Calculated properties

* bare Ge(111), with adatoms and rest atoms (2×2), etch step SF4(g) → F (on 1 Ge) + SF3 (on 1 Ge) (SF4 breaking its S-F bond), 1.66 nm² cell: transition-state theory on HSE06-D3(BJ)//r2SCAN+rVV10 (remark: not checked against measurements) log10(r/s⁻¹) for barrier crossing per vacant site from the gas at 1 Torr and 25 °C 4.1, log10(r/s⁻¹) for barrier crossing per vacant site from the gas at 1 Torr and 250 °C 2.9, log10(r/s⁻¹) for barrier crossing per vacant site from the gas at 1 Torr and 600 °C 2.4, log₁₀ of the surface reaction rate constant k (s⁻¹) from the adsorbed state at 25 °C 9.9, log₁₀ of the surface reaction rate constant k (s⁻¹) from the adsorbed state at 250 °C 10.9, log₁₀ of the surface reaction rate constant k (s⁻¹) from the adsorbed state at 600 °C 11.5
* gas-phase dissociation CoCp(CO)(OH2)⁺ → CoCp(CO)⁺ + H2O: ωB97M-V//ωB97X-D3(BJ) (remark: not checked against measurements; a ground state's spin is unsure) dissociation energy at 0 K 1.37 eV
* Be at the Σ3 (111)[1-10] symmetric tilt grain boundary in fcc Cu, one solute atom per 0.66 nm²: PBEsol (remark: only its sign in r2SCAN was checked against measurements) solute-induced change in the work of separation per solute atom in the Rice-Wang model, solute staying where cleavage leaves it (negative = embrittling) 0.12 eV
* PbTiO3 with the perovskite structure, (110)-oriented film under 0% epitaxial strain, P1 symmetry, pseudocubic axes a ≤ b, monodomain at 0 K and fixed strain: LDA (remark: the same calculation in r2SCAN+rVV10 missed its lab check; the cell is polar, so this may be a frozen ferroelectric's response) mean zero-frequency dielectric permittivity ε(0) 262, out-of-plane static κ 135, a-axis static dielectric constant 208, b-axis static dielectric constant 65.7, static permittivity εc 510
* aqueous-phase hydrolysis of the Si–O linkage in Si(CH3)F2-OSiH3, a cluster mimicking a low-dielectric-constant organosilicate, with the assistance of H3PO4, 1 M etchant, 3 more waters treated explicitly, associative channel: ωB97M-V/SMD//B3LYP-D4 (remark: this method missed its lab check) ΔG‡ at 25 °C (maximum rise in G from the reactants or any prior minimum) 61.1 kJ/mol, lg(k/s⁻¹) per bond from Eyring theory at 25 °C and c(etchant) = 1 mol/L 2.1, log_10 of the per-bond second-order Eyring rate constant (M⁻¹ s⁻¹) at 25 °C in the dilute limit 2.1
* amorphous In-Ga-Zn oxide (In:Ga:Zn = 3:2:1), In atom (bonded to 6 O; 3.66 Å from the defect) at an O vacancy holding one H (charge +1; as H on metal; the missing O was bonded to 1 In, 1 Ga and 1 Zn; nearest metals Ga at 1.7 Å, In at 2.0 Å, Zn at 3.2 Å, Ga at 3.2 Å and In at 3.7 Å): r2SCAN (remark: such values missed their lab check, which had only other elements; a learned potential made the glass; includes a lasting rearrangement of the glass) ¹¹⁵In quadrupolar coupling constant C_Q -367 MHz, EFG tensor asymmetry 0.45
* an O vacancy with added H near the interface of amorphous SiO2 on amorphous InGaZnO4, 5.6 Å into the amorphous SiO2 from interface 1: HSE06 (remark: one site in one model; a lower state of another sort isn't counted; not checked against measurements) dissociation energy for release of a free H atom, EF = E_CBM of a-InGaZnO4 3.44 eV
* wurtzite ZnO (No. 186), C-on-O substitution, net magnetization 1 μB (q = +3), 0 μB (q = +2), metastable geometry for q = +3: HISS (remark: one charge is never the lowest (negative U); such values missed their lab check) 0 K emission peak width (FWHM) for capture of a CBM electron by the +3 charge state 0.37 eV